Computed values

- manganese(II) nitride (Mn3N2) [P4/mmm], Cu_Mn defect (5-fold site), 1-in-24 replacement: HSEsol net spin moment of the cell 4.894 μB, largest spin moment on one atom 3.835 μB
- Y4In2O9 [Cm]: r²SCAN+rVV10 (remark: doubtful: it includes the strain energy of another functional's geometry) formation energy -3.22 eV per atom
- Sc2Cr2CSi2 [C2/m], (010) surface, 8.6 Å slab: LDA work function 3.81 eV
- TaNi6Zn [P-6m2], Al_Zn defect, 1-in-6 replacement: PBEsol density of states within about 0.4 eV of the Fermi level 0.803 states/eV per atom
- PoSbBr [P3m1], sheet, 4 layers: HISS+SOC calculated band gap 0.00 eV
- Au2Ag7PdSn2 [Cm]: PBEsol formation energy -0.08 eV per atom
- TiRh3, slab model of the (111) surface, ca. 13 Å thick, outermost rhodium exchanged for iridium: rVV10 density of states within about 0.2 eV of the Fermi level 1.022 states/eV per atom
- RbAgO2 [Cmcm]: PBEsol volume 21.0 Å³ per atom